Computed values

- DyPtSb (F-43m): MS0 net magnetic moment 1.64 μB per atom
- AlAsSe₃ (C2/m, monoclinic): HISS computed widest gap near the Fermi level 1.870 eV, computed gap between filled and empty levels 1.870 eV
- (001) NbInO₄ surface (C2/m, monoclinic), 13.3 Å film: GGA-PBEsol electron affinity 5.50 eV
- (110) Mo₂TaTi surface (P4mm, tetragonal), 8.9 Å film: GGA-PBEsol surface energy 2.64 J/m²